DFT results

A full inhibitor layer of diethyl disulfide (bound by Et2S2 → 2 C2H5S*) on bare Mo(110) surface (in-plane cell area 1.54 nm², areal density of 2.6 molecules/nm²) was studied in r²SCAN+rVV10, where its mean length of the S-Mo bonds to the surface equals 2.45 Å, its mean Bader charge of a molecule's largest adsorbed fragment equals -0.62 e and its change in the cell's dipole moment from the uninhibited surface (positive if its positive end points outward) equals 1.75 e Å.
Within PBEsol ΔSCF on r²SCAN geometries, interstitial O in hexagonal La2O3 (P-3m1) (charge -2, atom: O with 6 La at 2.58 to 2.60 Å and 8 O at 2.65 to 3.07 Å, part of the defect) (remark: such values missed their lab check) is found to have a core-level O 1s binding-energy shift (relative to the mean over O's sites in the perfect crystal) of -1.15 eV.
Within HSE06, NbSiAs (P4/nmm) (relaxed using the r2SCAN functional) is found to have a product ρλ of resistivity and mean free path (constant mean free path, along a) of 45.6 ×10⁻¹⁶ Ω m², a product ρλ of resistivity and mean free path (constant mean free path, along c) of 53.8 ×10⁻¹⁶ Ω m² and a product ρλ of resistivity and mean free path (constant mean free path, from the conductivity's mean over directions) of 48.0 ×10⁻¹⁶ Ω m².
wurtzite AlN with Mg on 8.33% of the cation sites and Ti on 8.33% of the cation sites ((0001) film at 0% biaxial strain, one quasi-random Al40Mg4Ti4N48 cell, single domain) was studied in r²SCAN+rVV10 (remark: not checked against measurements), where its piezoelectric constant e33 equals 1.83 C/m², its piezoelectric constant e31 equals -0.60 C/m², its piezoelectric constant e15 equals -0.27 C/m² and its piezoelectric constant e31,f of a clamped film equals -1.28 C/m².
the gas-phase reaction BiEtCl2 → BiCl2 + Et was studied in PBE0-D3(BJ), where its Bi-C distance to the leaving ligand in the reactant equals 2.247 Å, its total Wiberg-Mayer bond order to the leaving ligand equals 0.92, its relaxed force constant of the bond that breaks equals 173 N/m, its Bader charge on the leaving ligand in the reactant equals -0.23 e and its electronic dissociation energy to unrelaxed fragments equals 245 kJ/mol.
Within binary-encounter-Bethe (BEB) theory on Hartree-Fock orbitals with an ωB97M-V threshold, gaseous PdOCl (name: chlorooxopalladium) (remark: not checked against measurements; its ionization threshold is unsure; Hartree-Fock's electronic state may differ from DFT's) is found to have a total electron-impact ionization cross section at 100 eV of 9.09 Å², a total electron-impact ionization cross section at 200 eV of 7.55 Å², a total electron-impact ionization cross section at 500 eV of 4.63 Å² and a total electron-impact ionization cross section at 1000 eV of 2.87 Å².
An O atom (bonded to 1 In, 1 Ga and 1 Zn at 1.81 to 2.04 Å) in amorphous oxide with a metal composition of In:Ga:Zn = 1:3:2 (undefected host, quenched structure no. 1) was studied in r²SCAN (remark: such values missed their lab check; a learned potential made the glass), where its quadrupole coupling C_Q of ¹⁷O equals 4.47 MHz and its field-gradient asymmetry η equals 0.74.
the gas-phase dissociation VBr4⁻ → VBr3 + Br⁻ was studied in ωB97M-V//ωB97X-D3(BJ) (remark: not checked against measurements; unsure, as CCSD(T) disagrees), where its dissociation energy at 0 K equals 3.26 eV.
the gas-phase dissociative electron attachment e⁻ + Mo(NtBu)2H → Mo(NtBu)H + NtBu⁻ was studied in r²SCAN-D4//ωB97X-D3(BJ) (remark: not checked against measurements; the double hybrid and the other functionals disagree), where its thermochemical threshold energy at 0 K equals 4.48 eV.
a single gas-phase pair of neutral Mn and Br atoms (zero of energy at infinitely separated atoms, lowest electronic state obtained) was studied in scalar-relativistic ωB97M-V (remark: not checked against measurements), where its interaction energy (1.2 Å apart) equals 45.96 eV, its interaction energy (1.3 Å apart) equals 29.00 eV, its interaction energy (1.4 Å apart) equals 17.97 eV, its interaction energy (1.5 Å apart) equals 10.66 eV, its interaction energy (1.6 Å apart) equals 5.789 eV and its interaction energy (1.8 Å apart) equals 0.452 eV.
Within r²SCAN+rVV10, the reaction [C2H5O]* + HfCp(NMe2)3 → NMe2* + [C2H5O]Hf(C5H5)(NMe2)2 (HfCp(NMe2)3 = (cyclopentadienyl)tris(dimethylamido)hafnium) at a full inhibitor layer of ethanol (bound by EtOH + OH* → C2H5O* + H2O; 5.9 per nm²) on a-HfO₂ (6.7 OH/nm²) (1.19 nm² supercell) (remark: not checked against measurements; a higher saddle may lie on the way; from a constrained structure, not a true saddle; one patch of a glass that a learned potential made; the constraint may raise the top) is found to have a transition-state energy (relative to the separated reactants) of 2.41 eV and an activation barrier (from the adsorbed state) of 3.19 eV.
Within scalar-relativistic ωB97M-V, an isolated pair of neutral Ca and Lu atoms (lowest electronic state found, relative to the separate atoms) (remark: not checked against measurements) is found to have an interaction energy (0.7 Å apart) of 591.1 eV, an interaction energy (0.8 Å apart) of 356.4 eV, an interaction energy (0.9 Å apart) of 220.6 eV, an interaction energy (1 Å apart) of 141.1 eV, an interaction energy (1.1 Å apart) of 92.64 eV and an interaction energy (1.2 Å apart) of 62.43 eV.
An O atom (bonded to 1 Ga and 3 Zn; 2.78 Å from the defect) at an O vacancy holding one H (charge +1; as H on metal; the missing O was bonded to 2 Ga and 1 Zn; nearest metals Ga at 1.8 Å, Zn at 2.3 Å, Ga at 2.3 Å, Zn at 3.1 Å and Ga at 3.1 Å) in amorphous oxide with a metal composition of In:Ga:Zn = 1:3:6 was studied in LAK on r²SCAN geometries (remark: such values missed their lab check; a learned potential made the glass), where its quadrupole coupling C_Q of ¹⁷O equals 1.98 MHz.
the reaction cyclo[C(C)CCHCHCH]* → CCHCHCHCC* on Ir(211) was studied in optB88-vdW//rev-vdW-DF2 (remark: not checked against measurements), where its reaction energy (each species adsorbed separately) equals 0.12 eV.
dissociative ionization of gas-phase PtBr₂ by electron impact to give PtBr⁺ + Br + 2e⁻ was studied in ωB97M-V//ωB97X-D3(BJ) (remark: not checked against measurements), where its thermochemical threshold energy at 0 K equals 12.09 eV.
Within HSE06, an Oᵢ center in rutile SnO₂ (charge +1, spin 1/2, about C1 symmetry, nucleus: Sn with 6 O at 1.96 to 2.11 Å, 2.11 Å from the atom with the most spin) (remark: the isotropic part lacks core polarization) is found to have a principal ¹¹⁹Sn hyperfine value (smallest in size) of 28.6 MHz, a principal ¹¹⁹Sn hyperfine value (middle in size) of 36.3 MHz and a principal ¹¹⁹Sn hyperfine value (largest in size) of 37.1 MHz.
the reaction Ni(CH2CHCH2)(Cp)* → Ni(CH2CHCH2)* + (Cp)* on Al/Ni-terminated NiAl(110) precovered with 12.8 Al per nm² (surface cell area 0.94 nm²) was studied in rev-vdW-DF2 (remark: this method missed its lab check on clean surfaces' barriers; DFT didn't follow the whole path), where its activation barrier from the adsorbed reactant equals 0.52 eV and its energy of the transition state relative to the gas-phase reactant equals -0.25 eV.
A Hg(Zr) center in baddeleyite (ZrO₂) (q = -2) was studied in r²SCAN (remark: such values missed their lab check), where its initial-state O 1s binding-energy shift from the perfect crystal (one atom 2.2 Å from the defect's centre, the lower in value of 2 sorts there) equals -0.60 eV, its initial-state O 1s binding-energy shift from the perfect crystal (one atom 2.2 Å from the defect's centre, the higher in value of 2 sorts there) equals -0.52 eV, its initial-state O 1s binding-energy shift from the perfect crystal (one atom 2.3 Å from the defect's centre) equals -0.45 eV, its initial-state O 1s binding-energy shift from the perfect crystal (one atom 2.4 Å from the defect's centre, the lower in value of 2 sorts there) equals -0.68 eV, its initial-state O 1s binding-energy shift from the perfect crystal (one atom 2.4 Å from the defect's centre, the higher in value of 2 sorts there) equals -0.50 eV and its initial-state O 1s binding-energy shift from the perfect crystal (mean over 2 atoms 2.5 Å from the defect's centre) equals -0.71 eV.
Within RPBE on r²SCAN geometries, vacancy-assisted Mg migration in Al₃Sc (Pm-3m) (Al-site substitutional–vacancy pair, vacancy also on the Al site) (remark: not checked against measurements) is found to have a solute-vacancy binding energy (positive if they attract) of -0.05 eV.
Within HSE06, vanadium (V, which isn't a vacancy) on Si's site in alpha-quartz SiO2 (P3221) (charge -1, spin 1, about C2 symmetry, nucleus: Si with 4 O at 1.61 to 1.62 Å, 4.39 Å from the atom with the most spin, mean of 2 alike) (remark: the isotropic part lacks core polarization) is found to have an isotropic ²⁹Si hyperfine coupling a of -0.17 MHz and an axial ²⁹Si hyperfine coupling b (A∥ = a + 2b) of -0.18 MHz.
Within PBE0-D3(BJ)/SMD//B3LYP-D4, the aqueous reaction HBr + GaCl2(AsH2)(H2O) → AsH3 + GaBrCl2(H2O) (undissociated molecules at 1 mol/L in pure water, no explicit solvent) (remark: checked against only a few measurements) is found to have a Gibbs energy of reaction at 25 °C of -56.0 kJ/mol.
gaseous RhOCl(PF3) was studied in ωB97M-V//ωB97X-D3(BJ), where its ground-state spin multiplicity equals 3.
Within PBEsol on r²SCAN geometries, nitrogen interstitial at the I_1 intrinsic stacking fault on the (0001) plane in Ru (P6₃/mmc) (remark: not checked against measurements) is found to have a segregation energy (on the lowest site in the fault, negative if bound) of -0.905 eV.
a single gas-phase pair of neutral Na and W atoms (lowest-lying state found, unrestricted orbitals) was studied in scalar-relativistic MP2 (remark: unlike r2SCAN's), where its net number of unpaired spins (1.1 Å apart) equals 1.